CsBe6Si9P15 (C2/m)
functional: r2SCAN+rVV10
magnetization M: 0.00 μB per atom

Nb7V8SiO32 (P1)
functional: r2SCAN+U
atomic volume: 10.5 A^3/atom

open-framework Si (Si24) (Cmcm), interstitial H
functional: the study of a defect (r2SCAN, against HSE06's band edges)
defect formation energy at mid-gap under the most favorable growth conditions: 1.90 eV

HfW2O8 (P-3m1)
functional: r2SCAN+U
atomic volume: 16.7 A^3/atom

HfNi3 (Pm-3m)
functional: DFT-r2SCAN
crystal density: 11.67 g/cm^3
E_hull (compound itself excluded from the hull): 34 meV per atom
cohesive energy (E_coh): 5.55 eV atom⁻¹
N(E_F): 0.15 per eV per atom

Zr15V2W31O128 (R3)
functional: DFT-r2SCAN
crystal density: 4.96 g/cm^3
E_hull (compound itself excluded from the hull): 59 meV per atom
cohesive energy (E_coh): 6.64 eV atom⁻¹

Sr2(O2)(OH)2 (C2/m), (001)-oriented surface
functional: DFT-r2SCAN
E_surf: 0.11 J m-2

Li17Th2Bi5Te5 (P3m1)
functional: r2SCAN+rVV10
crystal density: 5.24 g/cm^3
E_hull (compound itself excluded from the hull): 69 meV per atom
cohesive energy (E_coh): 3.13 eV atom⁻¹